DFT results

hybrid DFT (HSE06) gives Nb8AlGaGe2 (space group P422) a formation energy of -0.41 eV atom⁻¹. r2SCAN+D3(BJ)-ATM gives BaMgLa2O5 (space group Immm) a formation energy of -3.36 eV atom⁻¹. LDA+U predicts that O1-nickel dioxide (space group P-3m1) (+1.5% shear strain between [11-20] and [0001]) (remark: doubtful: it relaxed to a cell whose proportions differ from the given one's by over 8%; without LO-TO splitting) has a top zone-centre optical mode of 696 1/cm. AM05 gives Sc2Pt3Al (space group R-3m) a cell volume per atom of 16.6 A^3/atom. HISS gives TlZrS2Cl (space group P21/m) a bulk elastic modulus of 31 GPa. r2SCAN+D3(BJ)-ATM gives ZrGa2-type TiAl2 (-3% biaxial strain in the (100) plane, other dimensions held) an average DOS within approximately ±0.2 eV of the Fermi level of 0.396 states/eV per atom, an energy relative to the unstrained structure of 27.48 meV atom⁻¹ and an avg. in-plane stress (+ = tension) of -10.11 GPa. DFT-LDA gives Sc2S3 (space group R-3) (remark: doubtful: it includes the strain energy of another functional's geometry) a formation energy of -2.04 eV atom⁻¹. In experiments on Sc2S3 (Fddd), the formation enthalpy is -1171.5 kJ/mol (298 K). DFT (PBEsol) predicts that CaIrRuSn2 (space group I-4m2) has a frequency of the lowest Γ-point optical mode (negative values denote imaginary frequencies) of 65.93 1/cm.